Computed values

- monoclinic zirconium oxide (space group P2₁/c), Nb–O complex (Nb(Zr)–Oᵢ), charge -1, atom: Nb with 8 O at 1.94 to 2.48 Å, part of the defect: PBEsol ΔSCF on r2SCAN geometries (remark: such values missed their lab check, which had only other elements) Nb 3d core-level shift with respect to Nb_Zr in the +1 charge state -0.66 eV
- m-hafnium dioxide, Nb–Sc complex (Nb(Hf)–Sc(Hf)), charge 0, atom: Nb with 7 O at 1.88 to 2.28 Å, part of the defect: HSE06 ΔSCF on r2SCAN geometries (remark: such values missed their lab check, which had only other elements) Nb 3d core-level shift with respect to Nb_Hf in the +1 charge state -0.29 eV